Relaxed structures from a DFT study of an ordered monolayer of the carboxylic acid C13H26O2 (R-COOH → RCOO* + ½ H2, R = dodecyl) on bare CoSi2(111), ending in a Si-Co-Si trilayer

They can include metastable forms, forms that only their symmetry keeps from distorting, and reference structures, such as a clean host or a free molecule. Many lattices were held, and may come from another functional. Learned potentials proposed many of the starting structures, and made any amorphous part.

A slab (26 C, 12 Co, 50 H, 4 O and 24 Si atoms), relaxed in rev-vdW-DF2 with the first 12 atoms held:
116
Lattice="-7.5057 0 0 0 -6.5001 0 0 0 42" pbc="T T F"
Si -5.629 -3.25 1
Si -1.876 -3.25 1
Si -3.753 0 1
Si 0 0 1
Co -3.753 -4.333 1.766
Co 0 -4.333 1.766
Co -5.629 -1.083 1.766
Co -1.877 -1.083 1.766
Si -5.629 -5.417 2.532
Si -1.877 -5.417 2.532
Si -3.753 -2.167 2.532
Si 0 -2.167 2.532
Si -5.639 -1.027 4.049
Si -1.866 -1.023 4.048
Si -7.5 -4.383 4.059
Si -3.762 -4.411 4.079
Co -3.763 -2.165 4.764
Co -7.497 -2.146 4.787
Co -5.669 -5.445 5.11
Co -1.843 -5.436 5.084
Si -5.64 -3.209 5.424
Si -1.87 -3.196 5.362
Si -3.755 -0.102 5.659
Si -0.008 -0.151 5.796
Si -3.755 -2.54 7.042
Si -7.499 -2.468 7.081
Si -5.679 -5.947 7.412
Si -1.856 -5.948 7.382
Co -1.851 -3.745 7.504
Co -5.63 -3.727 7.621
Co -3.762 -0.452 7.943
Co -0.046 -0.506 8.3
Si -3.719 -4.667 8.506
Si -0.017 -4.618 8.492
Si -1.992 -1.756 8.564
Si -5.57 -1.696 8.604
O -3.589 -4.122 10.295
O -2.291 -2.227 10.274
O -0.012 -0.478 10.328
O -5.661 -1.755 10.418
C -2.991 -3.134 10.859
C -6.632 -1.084 10.985
H -3.78 -0.904 12.21
C -3.117 -2.953 12.351
H -2.048 -1.075 12.354
H -0.074 -5.56 12.479
H -5.817 -5.511 12.53
C -6.652 -1.007 12.49
H -4.075 -3.397 12.671
C -2.999 -1.474 12.744
H -2.318 -3.553 12.834
C -6.699 -6.041 12.943
H -5.774 -1.527 12.899
H -0.045 -1.541 12.851
H -3.877 -5.702 14.048
H -2.117 -5.779 14.086
C -3.086 -1.204 14.243
H -5.898 -3.88 14.411
H -0.157 -3.91 14.396
C -3.028 -6.206 14.548
C -6.743 -5.868 14.459
H -4.02 -1.63 14.662
H -2.259 -1.723 14.768
H -5.866 -6.356 14.923
H -0.124 -6.387 14.872
C -6.775 -4.392 14.856
H -3.908 -3.902 15.842
H -2.144 -3.917 15.853
C -3.044 -5.876 16.039
H -5.911 -2.171 16.249
H -0.171 -2.174 16.249
C -3.033 -4.375 16.327
C -6.788 -4.145 16.362
H -2.173 -6.352 16.532
H -3.938 -6.332 16.51
C -6.793 -2.658 16.713
H -5.906 -4.629 16.824
H -0.165 -4.637 16.814
H -3.918 -2.076 17.641
H -2.153 -2.079 17.644
C -3.038 -4.046 17.819
C -3.037 -2.547 18.118
H -5.902 -0.411 18.084
H -0.162 -0.404 18.084
C -6.792 -2.379 18.214
H -3.923 -4.514 18.295
H -2.159 -4.516 18.303
C -6.786 -0.889 18.55
H -5.911 -2.864 18.677
H -0.169 -2.859 18.679
H -3.913 -0.258 19.457
H -2.149 -0.266 19.455
C -3.039 -2.232 19.613
H -5.894 -5.14 19.931
H -0.153 -5.132 19.935
C -3.033 -0.737 19.927
H -3.923 -2.702 20.086
H -2.159 -2.709 20.089
C -6.784 -0.609 20.052
C -6.777 -5.622 20.397
H -5.905 -1.097 20.513
H -0.162 -1.089 20.514
H -2.132 -4.95 21.289
H -3.905 -4.94 21.291
C -3.03 -0.432 21.425
C -3.021 -5.434 21.724
H -5.877 -3.358 21.808
H -0.148 -3.351 21.814
C -6.773 -5.346 21.901
H -3.914 -0.904 21.895
H -2.15 -0.914 21.894
C -6.766 -3.855 22.233
H -5.892 -5.834 22.357
H -0.149 -5.826 22.361
H -3.018 -5.23 22.807
H -6.761 -3.678 23.319

A slab (26 C, 15 Co, 50 H, 4 O and 30 Si atoms), relaxed in rev-vdW-DF2 with the first 15 atoms held:
125
Lattice="-9.3821 3.2501 0 0 -6.5001 0 0 0 42" pbc="T T F"
Si -5.629 -3.25 1
Si -1.876 -3.25 1
Si -7.506 0 1
Si -3.753 0 1
Si 0 0 1
Co -3.753 -4.333 1.766
Co 0 -4.333 1.766
Co -5.629 -1.083 1.766
Co -1.877 -1.083 1.766
Co -7.506 2.167 1.766
Si -1.877 -5.417 2.532
Si -7.506 -2.167 2.532
Si -3.753 -2.167 2.532
Si 0 -2.167 2.532
Si -5.629 1.083 2.532
Si -3.755 -4.355 4.035
Si -1.858 -1.129 4.029
Si -0.059 -4.309 4.06
Si -5.591 -1.024 4.056
Si -7.496 2.118 4.065
Co -7.518 -2.132 4.774
Co -1.968 -5.473 4.903
Co -3.7 -2.169 4.859
Co -9.367 1.082 5.015
Co -5.598 1.092 5.075
Si -0.011 -6.444 5.419
Si -5.636 -3.163 5.38
Si -1.885 -3.324 5.683
Si -7.49 -0.07 5.702
Si -3.768 -0.12 5.803
Si -7.539 -2.413 7.073
Si -1.946 -5.726 7.244
Si -3.739 -2.4 7.167
Si -9.379 0.655 7.303
Si -5.618 0.646 7.379
Co -5.634 -3.651 7.526
Co -0.002 -0.371 7.614
Co -1.918 -3.581 8.002
Co -7.499 -0.35 8.047
Co -3.811 -0.401 8.318
Si -7.497 1.95 8.541
Si -0.011 -4.741 8.637
Si -3.819 -4.538 8.592
Si -5.737 -1.672 8.623
Si -1.759 -1.409 8.608
O -3.741 -0.319 10.316
O -7.434 2.569 10.305
O -6.003 -2.13 10.351
O -1.659 -1.173 10.384
C -6.818 -2.971 10.896
C -2.705 -0.637 10.957
H -7.812 -0.741 11.638
H -3.571 -4.955 12.068
C -7.12 -2.687 12.339
H -9.099 -1.763 12.281
C -8.051 -1.452 12.45
C -2.617 -0.345 12.428
H -1.574 -0.051 12.641
H -7.564 -3.573 12.818
H -6.163 -2.454 12.834
H -4.631 0.357 12.822
C -3.598 0.752 12.839
H -2.784 -1.286 12.989
H -8.816 1.086 13.069
H -4.165 -3.251 13.613
C -7.903 -0.74 13.795
H -6.86 -0.374 13.882
H -0.521 -3.177 14.022
C -8.86 0.443 13.97
C -3.284 -5.123 14.194
H -2.233 -4.775 14.197
H -5.254 -4.295 14.535
C -4.205 -3.941 14.481
H -8.042 -1.455 14.629
H -0.109 -0.139 14.583
H -3.359 0.627 15.005
H -4.778 -1.318 15.083
H -7.505 1.652 15.145
C -8.543 1.268 15.221
C -0.109 -0.806 15.467
H -1.148 -1.181 15.561
C -3.863 -3.162 15.746
H -2.817 -2.801 15.68
C -4.796 -1.976 15.975
H -0.698 -4.648 16.113
H -5.84 -2.341 16.055
H -8.548 0.605 16.108
H -3.894 -3.835 16.624
H -8.088 -2.872 16.613
H -5.397 0.677 16.56
C -9.126 -3.248 16.715
C -0.679 -5.32 16.992
H -1.716 -5.693 17.106
H -3.412 -0.778 17.125
C -4.45 -1.157 17.215
C -5.4 0.015 17.449
H -6.437 -0.368 17.531
H -9.112 2.58 17.594
H -1.254 -2.666 17.662
H -6.023 -3.84 18.038
H -4.452 -1.816 18.104
H -8.638 -0.889 18.113
C -0.289 -4.519 18.235
C -1.223 -3.346 18.535
H -4.028 1.219 18.611
H -2.257 -3.722 18.661
C -5.064 0.833 18.694
C -6.024 1.998 18.926
H -7.057 1.607 19.006
H -0.259 -5.195 19.112
H -1.791 -0.68 19.213
H -6.695 -1.847 19.527
H -5.068 0.171 19.581
H -9.167 1.065 19.654
C -0.821 -2.553 19.78
H -4.669 -3.283 20.087
C -1.752 -1.376 20.069
C -5.699 -3.679 20.172
H -2.782 -1.721 20.256
C -6.679 -2.527 20.395
H -7.706 -2.905 20.534
H -0.796 -3.233 20.652
H -1.425 -0.805 20.952
H -5.696 -4.343 21.056
H -6.418 -1.933 21.284

A slab (26 C, 15 Co, 50 H, 4 O and 30 Si atoms), relaxed in rev-vdW-DF2 with the first 15 atoms held:
125
Lattice="-9.3821 3.2501 0 0 -6.5001 0 0 0 42" pbc="T T F"
Si -5.629 -3.25 1
Si -1.876 -3.25 1
Si -7.506 0 1
Si -3.753 0 1
Si 0 0 1
Co -3.753 -4.333 1.766
Co 0 -4.333 1.766
Co -5.629 -1.083 1.766
Co -1.877 -1.083 1.766
Co -7.506 2.167 1.766
Si -1.877 -5.417 2.532
Si -7.506 -2.167 2.532
Si -3.753 -2.167 2.532
Si 0 -2.167 2.532
Si -5.629 1.083 2.532
Si -3.745 -4.316 4.046
Si -1.871 -1.096 4.042
Si -0.026 -4.37 4.059
Si -5.612 -1.103 4.056
Si -7.477 2.122 4.061
Co -1.922 -5.439 4.899
Co -7.502 -2.193 4.862
Co 0 -2.196 4.852
Co -3.733 -2.137 4.893
Co -5.581 1.055 4.909
Si -5.612 -3.248 5.628
Si -7.489 -0.022 5.626
Si -0.02 -0.021 5.599
Si -1.876 -3.255 5.688
Si -3.75 -0.015 5.807
Si -1.881 -5.473 7.211
Si -7.502 -2.205 7.196
Si -3.734 -2.145 7.205
Si -9.368 1.02 7.157
Si -5.589 1.017 7.246
Co -5.621 -3.287 7.906
Co 0 -0.058 7.873
Co -7.493 -0.036 7.911
Co -1.853 -3.309 8.003
Co -3.727 -0.063 8.228
Si -3.758 -4.233 8.616
Si -7.51 2.135 8.645
Si -1.775 -1.2 8.716
Si -9.342 -1.135 8.661
Si -5.715 -1.183 8.754
O -3.541 0.473 10.168
O -5.786 -1.098 10.481
O -1.751 -0.838 10.489
C -2.555 0.112 10.882
O -7.73 -2.17 10.98
C -6.799 -1.432 11.3
H -3.149 -3.809 11.568
H -7.45 1.137 11.723
H -1.183 -5.347 12.071
C -2.24 -5.672 12.163
C -3.165 -4.487 12.442
H -4.21 -4.843 12.527
H -8.706 0.162 12.504
C -6.72 -0.714 12.62
C -7.659 0.506 12.608
H -5.686 -0.384 12.796
H -3.727 -1.868 13.045
H -2.245 0.091 12.989
H -8.43 -3.377 13.128
H -7.015 -1.403 13.428
H -1.742 -3.321 13.584
C -2.779 -3.697 13.693
C -3.723 -2.519 13.942
C -7.487 1.327 13.883
H -6.455 1.731 13.91
H -4.76 -2.898 14.038
C -8.476 2.48 14.027
H -0.126 -1.173 14.066
H -4.313 0.15 14.543
H -2.773 -4.361 14.579
H -9.142 -1.369 14.608
H -7.569 0.661 14.765
H -2.335 -1.313 15.093
H -7.157 -2.816 15.243
C -3.372 -1.694 15.183
C -8.197 -3.198 15.285
C -4.325 -0.521 15.424
C -9.151 -2.027 15.5
H -5.363 -0.903 15.493
H -0.807 -5.657 15.581
H -4.96 -4.379 16.006
H -0.378 -2.625 16.105
H -3.371 -2.353 16.072
H -8.227 2.64 16.172
H -2.972 0.685 16.61
C -8.808 -1.209 16.744
H -7.77 -0.83 16.655
C -4.007 0.295 16.676
C -4.974 1.46 16.895
C -0.373 -3.288 16.991
H -6.009 1.069 16.958
H -1.409 -3.669 17.085
H -5.623 -2.391 17.473
H -8.806 -1.875 17.629
H -0.995 -0.647 17.599
H -4.021 -0.367 17.563
C -4.667 -4.216 18.145
H -3.633 -3.823 18.08
H -8.369 1.166 18.136
C -0.02 -2.472 18.235
H -6.668 -3.442 18.433
C -5.634 -3.052 18.362
C -0.977 -1.309 18.487
H -2.008 -1.701 18.59
H -4.683 -4.875 19.034
H -6.292 -0.388 18.952
H -1.624 -5.149 19.098
H -0.008 -3.137 19.12
H -4.284 -1.84 19.537
H -8.978 -3.344 19.62
C -5.319 -2.227 19.611
C -0.626 -0.485 19.726
C -6.29 -1.066 19.822
C -1.596 -5.829 19.966
H -7.322 -1.432 19.954
H -2.622 0.3 20.123
H -5.33 -2.89 20.496
H -0.608 -1.148 20.611
H -6.03 -0.472 20.712
H -1.315 -5.235 20.85

A slab (26 C, 15 Co, 50 H, 4 O and 30 Si atoms), relaxed in rev-vdW-DF2 with the first 15 atoms held:
125
Lattice="-9.3821 3.2501 0 0 -6.5001 0 0 0 42" pbc="T T F"
Si -5.629 -3.25 1
Si -1.876 -3.25 1
Si -7.506 0 1
Si -3.753 0 1
Si 0 0 1
Co -3.753 -4.333 1.766
Co 0 -4.333 1.766
Co -5.629 -1.083 1.766
Co -1.877 -1.083 1.766
Co -7.506 2.167 1.766
Si -1.877 -5.417 2.532
Si -7.506 -2.167 2.532
Si -3.753 -2.167 2.532
Si 0 -2.167 2.532
Si -5.629 1.083 2.532
Si -0.01 -4.351 4.049
Si -5.609 -1.09 4.05
Si -3.741 -4.34 4.054
Si -1.863 -1.093 4.052
Si -7.496 2.141 4.069
Co -1.882 -5.428 4.906
Co -7.501 -2.174 4.851
Co -3.733 -2.162 4.883
Co -9.379 1.063 4.88
Co -5.613 1.069 4.879
Si -1.865 -3.256 5.724
Si -5.625 -3.248 5.66
Si -7.488 -0.004 5.701
Si -3.746 0.001 5.723
Si -0.005 -0.017 5.675
Si -7.55 -2.201 7.146
Si -1.923 -5.467 7.234
Si -3.697 -2.181 7.189
Si -9.295 1.028 7.207
Si -5.613 1.15 7.193
Co -1.808 -3.281 8.035
Co -5.628 -3.17 7.971
Co -3.822 -0.036 8.047
Co -0.011 -0.048 7.973
Co -7.37 -0.028 8.052
Si -3.754 -4.235 8.671
Si -9.325 -1.11 8.695
Si -1.828 -1.117 8.732
Si -7.467 2.172 8.769
Si -6.095 -1.415 9.251
O -4.53 -0.625 9.958
O -2.408 -0.947 10.607
O -7.631 2.528 10.644
O -6.747 -1.878 10.9
C -3.636 -0.803 10.897
C -7.548 -2.84 11.234
H -9.02 -0.572 11.681
H -4.993 1.236 11.763
H -0.067 -6.292 12.106
C -4.09 -0.66 12.312
C -8.495 -2.55 12.371
H -5.027 -1.226 12.439
H -3.406 -5.106 12.535
C -8.683 -1.052 12.62
C -4.362 0.839 12.58
H -7.707 -0.591 12.855
H -3.324 -1.058 12.995
H -0.834 -2.02 13.05
H -5.729 -3.46 13.291
H -8.129 -3.067 13.28
H -1.278 -4.436 13.5
C -0.29 -3.996 13.74
H -6.043 0.579 13.908
C -5.059 1.086 13.915
C -0.444 -2.493 13.972
H -8.822 1.198 14.137
C -5.261 -3.923 14.181
H -4.273 -3.431 14.288
H -1.83 -0.131 14.536
H -9.341 -1.232 14.679
H -4.483 0.631 14.743
H -6.735 -1.656 14.773
H -2.354 -2.564 14.992
C -1.34 -2.149 15.161
H -7.106 2.394 15.296
C -6.113 -3.628 15.414
C -1.446 -0.651 15.436
H -0.431 -0.239 15.606
C -6.299 -2.133 15.673
H -5.307 -1.66 15.812
H -2.845 -4.807 16.021
H -0.958 -2.658 16.067
H -7.826 0.135 16.244
H -5.657 -4.103 16.304
H -3.344 -0.743 16.469
C -2.333 -0.32 16.635
H -8.17 -2.304 16.746
C -2.455 -5.325 16.919
C -7.179 -1.829 16.884
H -1.445 -4.901 17.091
C -7.367 -0.334 17.136
H -6.375 0.146 17.25
H -3.92 -3.013 17.513
H -1.941 -0.834 17.533
H -8.88 1.93 17.734
H -6.742 -2.303 17.783
H -4.351 1.043 17.949
C -3.35 -5.013 18.118
H -9.207 -0.518 18.259
C -3.502 -3.521 18.404
C -8.218 -0.032 18.368
H -2.501 -3.075 18.562
C -8.417 1.46 18.625
H -7.428 1.946 18.741
H -4.969 -1.206 19.034
H -2.947 0.983 19.017
H -0.519 -5.995 19.248
H -7.751 -0.497 19.258
H -5.381 -3.681 19.458
C -4.384 -3.227 19.618
H -0.882 -1.967 19.732
C -4.536 -1.733 19.901
C -9.272 1.757 19.857
H -3.559 -1.269 20.112
C -0.061 0.003 20.116
H -8.469 -2.764 20.298
H -3.96 -3.734 20.504
H -8.815 1.274 20.741
H -5.189 -1.547 20.768
H -0.699 0.196 20.993

A slab (15 Co and 30 Si atoms), relaxed in rev-vdW-DF2 with the first 15 atoms held:
45
Lattice="-9.3821 3.2501 0 0 -6.5001 0 0 0 42" pbc="T T F"
Si -5.629 -3.25 1
Si -1.876 -3.25 1
Si -7.506 0 1
Si -3.753 0 1
Si 0 0 1
Co -3.753 -4.333 1.766
Co 0 -4.333 1.766
Co -5.629 -1.083 1.766
Co -1.877 -1.083 1.766
Co -7.506 2.167 1.766
Si -1.877 -5.417 2.532
Si -7.506 -2.167 2.532
Si -3.753 -2.167 2.532
Si 0 -2.167 2.532
Si -5.629 1.083 2.532
Si -3.747 -4.349 4.049
Si -9.376 -1.095 4.05
Si -5.623 -1.097 4.05
Si -1.871 -1.096 4.05
Si -7.499 2.152 4.049
Co -1.87 -5.425 4.888
Co -7.502 -2.178 4.887
Co -3.746 -2.177 4.887
Co -9.377 1.075 4.888
Co -5.623 1.073 4.888
Si -5.624 -3.257 5.725
Si -1.871 -3.257 5.73
Si -7.5 -0.007 5.726
Si -3.747 -0.007 5.727
Si -9.377 3.243 5.729
Si -1.865 -5.436 7.21
Si -7.495 -2.188 7.208
Si -3.743 -2.187 7.21
Si -9.372 1.064 7.21
Si -5.619 1.061 7.21
Co -5.619 -3.274 8.043
Co -1.867 -3.272 8.046
Co -7.495 -0.024 8.044
Co -3.742 -0.023 8.044
Co -9.37 3.229 8.046
Si -3.745 -4.352 8.756
Si -9.374 -1.1 8.756
Si -5.619 -1.103 8.756
Si -1.866 -1.1 8.756
Si -7.497 2.147 8.756
